the gas-phase dissociation n-C5H12 → nPr + C2H5, parent molecule: pentane by PBE0-D3(BJ)//ωB97X-D3(BJ) (remark: not checked against measurements) => bond dissociation energy at 0 K 3.57 eV
Cl atom loss from gaseous HfCl(NH2) to form Hf(NH2) by CCSD(T)//ωB97X-D3(BJ) (remark: not checked against measurements; the spin-orbit correction may lower a closed shell slightly too much) => bond dissociation energy at 0 K 5.23 eV
the gas-phase dissociation RhH(CO)3 → RhH(CO)2 + CO by r²SCAN-D4//ωB97X-D3(BJ) (remark: not checked against measurements) => bond dissociation energy at 0 K 1.68 eV
F atom loss from gaseous SnFBr to form SnBr by B2GP-PLYP-D3(BJ)//ωB97X-D3(BJ) (remark: not checked against measurements) => bond dissociation energy at 0 K 5.01 eV
gas-phase dissociation RuCpMe → RuCp + CH3 by B2GP-PLYP-D3(BJ)//ωB97X-D3(BJ) (remark: not checked against measurements) => bond dissociation energy at 0 K 2.97 eV
Cl atom loss from gaseous SiCl2I to form SiClI by ωB97M-V//ωB97X-D3(BJ) (remark: not checked against measurements) => bond dissociation energy at 0 K 2.80 eV
gas-phase dissociation HfCp(OH)3 → HfCp(OH)2 + OH by PBE0-D3(BJ)//ωB97X-D3(BJ) (remark: not checked against measurements) => bond dissociation energy at 0 K 5.19 eV
reaction CoF2(OH)(g) → CoF2(g) + OH(g) by B2GP-PLYP-D3(BJ)//ωB97X-D3(BJ) (remark: not checked against measurements) => bond dissociation energy at 0 K 1.89 eV
the gas-phase dissociation HfF4(CO) → HfF3(CO) + F by r²SCAN-D4//ωB97X-D3(BJ) (remark: not checked against measurements) => bond dissociation energy at 0 K 6.33 eV
H atom loss from gaseous AlH2(PH3) to form AlH(PH3) by ωB97M-V//ωB97X-D3(BJ) (remark: not checked against measurements) => bond dissociation energy at 0 K 2.23 eV
the gas-phase dissociation Si(CH2Ph)F3 → SiF3 + CH2Ph by ωB97M-V//ωB97X-D3(BJ) (remark: not checked against measurements) => bond dissociation energy at 0 K 3.83 eV
Cl atom loss from gaseous CoCl3 to form CoCl2 by B2GP-PLYP-D3(BJ)//ωB97X-D3(BJ) (remark: not checked against measurements) => bond dissociation energy at 0 K 1.65 eV